First-principles data

rev-vdW-DF2 predicts that CH3 adsorbed on the Mo(110) surface at an ethylbenzene precoverage of 1.7 nm⁻² (1.75 nm² cell, PhEt: ethylbenzene) (remark: the search may have missed a lower arrangement of the layer) has a shortest bond from adsorbate C to surface Mo of 2.29 Å and a longest C-H bond length within the adsorbate of 1.13 Å.